DFT results

Within PBEsol, a (100)-oriented LaRuNAs surface (P4/nmm) (4.0 Å thick film) is found to have a work function Φ of 3.26 eV.